r2SCAN gives Nb2WCr in P4/mmm an interband imaginary permittivity ε″ at 0.5 eV of 64, an interband imaginary permittivity ε″ at 0.75 eV of 44, an interband imaginary permittivity ε″ at 1 eV of 38, an interband imaginary permittivity ε″ at 1.25 eV of 34, an interband imaginary permittivity ε″ at 1.5 eV of 28 and an interband imaginary permittivity ε″ at 2 eV of 23.

r2SCAN gives Mo₉Ta₂ in C2/m, no. 12 an interband imaginary permittivity ε″ at 3 eV of 24 and an interband imaginary permittivity ε″ at 5 eV of 20.

r2SCAN predicts that V6FeRu in Cmmm has an interband imaginary permittivity ε″ at 0.5 eV of 103, an interband imaginary permittivity ε″ at 0.75 eV of 67, an interband imaginary permittivity ε″ at 1 eV of 55, an interband imaginary permittivity ε″ at 1.25 eV of 47, an interband imaginary permittivity ε″ at 1.5 eV of 42 and an interband imaginary permittivity ε″ at 2 eV of 32.

r2SCAN gives AlCo₂La₆ in Immm, no. 71 an interband imaginary permittivity ε″ at 0.5 eV of 72, an interband imaginary permittivity ε″ at 0.75 eV of 63, an interband imaginary permittivity ε″ at 1 eV of 50, an interband imaginary permittivity ε″ at 1.25 eV of 38, an interband imaginary permittivity ε″ at 1.5 eV of 31 and an interband imaginary permittivity ε″ at 2 eV of 22.

r2SCAN predicts that NbTaHf₂Ge₂ in Immm, no. 71 has an interband imaginary permittivity ε″ at 0.5 eV of 34, an interband imaginary permittivity ε″ at 0.75 eV of 32, an interband imaginary permittivity ε″ at 1 eV of 31, an interband imaginary permittivity ε″ at 1.25 eV of 30, an interband imaginary permittivity ε″ at 1.5 eV of 25 and an interband imaginary permittivity ε″ at 2 eV of 21.

r2SCAN predicts that Zn₉Ag₂Hf in R3̄m, no. 166 has an interband imaginary permittivity ε″ at 0.5 eV of 61, an interband imaginary permittivity ε″ at 0.75 eV of 36, an interband imaginary permittivity ε″ at 1 eV of 31, an interband imaginary permittivity ε″ at 1.25 eV of 33, an interband imaginary permittivity ε″ at 1.5 eV of 34 and an interband imaginary permittivity ε″ at 2 eV of 27.

r2SCAN predicts that In₂Cu₂Pd₂TiZr in P4̄m2, no. 115 has an interband imaginary permittivity ε″ at 0.5 eV of 18, an interband imaginary permittivity ε″ at 0.75 eV of 28, an interband imaginary permittivity ε″ at 1 eV of 38, an interband imaginary permittivity ε″ at 1.25 eV of 32, an interband imaginary permittivity ε″ at 1.5 eV of 21 and an interband imaginary permittivity ε″ at 2 eV of 13.

r2SCAN predicts that Zn₁₀MgSr in Pmmm, no. 47 has an interband imaginary permittivity ε″ at 0.5 eV of 135, an interband imaginary permittivity ε″ at 0.75 eV of 60, an interband imaginary permittivity ε″ at 1 eV of 36, an interband imaginary permittivity ε″ at 1.25 eV of 31, an interband imaginary permittivity ε″ at 1.5 eV of 31 and an interband imaginary permittivity ε″ at 2 eV of 25.

r2SCAN gives Ru₃Sc₃Ge₂As in P6̄2m, no. 189 an interband imaginary permittivity ε″ at 3 eV of 22 and an interband imaginary permittivity ε″ at 5 eV of 8.8.

r2SCAN predicts that Au3Zn4 in R-3m has an interband imaginary permittivity ε″ at 3 eV of 11 and an interband imaginary permittivity ε″ at 5 eV of 4.2.

r2SCAN gives IrTiSc in P6̄2m, no. 189 an interband imaginary permittivity ε″ at 3 eV of 16 and an interband imaginary permittivity ε″ at 5 eV of 10.

r2SCAN gives Sn₃InIr₂Sr₂ in Cm, no. 8 an interband imaginary permittivity ε″ at 3 eV of 11 and an interband imaginary permittivity ε″ at 5 eV of 6.8.